Computed values

* Ag2AuZn8 in C2/m: r2SCAN bandwidth of hyperbolic dispersion 0.00 eV, mean imaginary dielectric constant ε₂ due to interband transitions at wavelengths of 800 to 2500 nm 54
* Fr2CrBr4 in I4/mmm: r2SCAN+U+rVV10 intensity reflection coefficient at 450 nm 9 %, intensity reflection coefficient at 550 nm 7 %, intensity reflection coefficient at 633 nm 6 %, intensity reflection coefficient at 650 nm 6 %
* La2AgGa4Al3 in P-4m2: r2SCAN per-atom electron population of the occupied La(5d) states 2.2, occupied La 5d band center relative to the Fermi level -2.61 eV, per-atom electron population of the occupied La(4f) states 0.2, occupied La 4f band center relative to the Fermi level -1.67 eV, per-atom electron population of the occupied Ag(4d) states 9.7, occupied Ag 4d band center relative to the Fermi level -5.49 eV
* Na2MnN2 in Ibam: r2SCAN per-atom electron population of the occupied Mn(3d) states 5.3, DOS-weighted average of E − E_VBM over occupied Mn 3d states -3.16 eV, per-atom electron population of the occupied N(2p) states 4.3, DOS-weighted average of E − E_VBM over occupied N 2p states -3.70 eV
* Sr2CuAg3Sn4 in P-4m2: r2SCAN bandwidth of hyperbolic dispersion 0.00 eV, mean imaginary dielectric constant ε₂ due to interband transitions at wavelengths of 800 to 2500 nm 24
* Ce2O2S in P-3m1: r2SCAN size of the S NMR quadrupolar coupling C_Q 2.07 MHz, frequency of the uppermost S NQR line 1.03 MHz
* Sc4GaBiO in Cmcm: r2SCAN Sc–O nearest-neighbor distance 2.12 angstrom, Sc–Ga nearest-neighbor distance 2.84 angstrom, Sc–Bi nearest-neighbor distance 2.99 angstrom
* La2Pt2Sb in P4/mbm: r2SCAN (remark: metallic, and in good metals electrons carry most of the heat) bulk/shear modulus ratio 3.44, longitudinal wave velocity 3.47 km/s, v_t 1.59 km/s, Debye velocity 1.79 km/s, T_Debye 183 K, minimum lattice thermal conductivity κ_min 0.43 W m⁻¹ K⁻¹